First-principles data

harmonic transition-state theory on optB88-vdW//rev-vdW-DF2 predicts that the decomposition Mo((CH3)3CN)2(N(CH3)2)2(a) → Mo((CH3)3CN)2(N(CH3)2)(a) + N(CH3)2(a) on pre-covered Mo(110), 9.1 CO nm⁻² (1.75 nm² of surface per periodic cell) (remark: the same calculation in rev-vdW-DF2 missed its lab check on clean surfaces' barriers; any barrier to entering the layer is left out; may be too fast, as any rise to the separated fragments isn't counted) has a log10 of the reactive sticking coefficient at 300 °C, neglecting site blocking by the layer of 0.0.